Simulation summary

With LDA, we obtain for potassium hexachlorotitanate [P21/c, No. 14] (remark: doubtful) a hole mass (harmonic mean over directions) of 0.898 m_e.

Calculations on cupric oxide [P42/mmc, No. 131] (biaxial ε∥ = -4.5%, (001) plane) with GGA-PBE (remark: doubtful) yield an energy relative to the unstrained cell of 32.10 meV/atom and a mean in-plane stress, positive in tension of -9.518 GPa.